rev-vdW-DF2 run on N/CoAl(110) adlayer system with atomic N on the mixed Al/Co termination, 0.91 nm² cell (remark: not checked against measurements; the program warned about an electronic state) finished: average formation energy per adsorbate at a coverage of 4.4 nm⁻², relative to gas-phase N2 = -0.50 eV, average formation energy per adsorbate at a coverage of 6.6 nm⁻², relative to gas-phase N2 = -0.38 eV